r2SCAN run on Sc3Rh2Ga4 (C2/m) finished: formation energy from the elements = -0.84 eV atom⁻¹
r2SCAN run on Mg4ZrTa3N8 (R-3m) finished: formation energy from the elements = -1.34 eV atom⁻¹